Computed values

RPBE//r²SCAN+rVV10 run on Si(100)-(2×1), with one F on each dimer atom, etch step (*Si)2(*SiF)Si• + PF5(g) → (*Si)2(*SiF)SiF + PF4(g) (the dangling bond taking F from PF5), 1.18 nm² cell (remark: r2SCAN+rVV10 missed its lab check on barriers; its electronic state is in doubt; semilocal DFT tends to lower or remove radicals' barriers; the path was followed in a higher electronic state) finished: activation energy from the adsorbed state = 0.83 eV, TS energy relative to separated reactants = 1.09 eV, E_a,rev (from the adsorbed products) = -0.02 eV
ωB97M-V//r²SCAN+rVV10 run on (101)-oriented α-cristobalite SiO2 capped with 4.9 NH2 per nm² of surface, reaction NH2* + BuSH → SBu* + NH3 (BuSH = butanethiol), surface cell area 1.63 nm² (remark: r2SCAN+rVV10 missed its lab check on barriers; a higher saddle may lie on the way; the slab has a lower form; the surface is metastable, as it has a lower form) finished: activation barrier from the adsorbed state = 1.11 eV, TS energy relative to separated reactants = 0.43 eV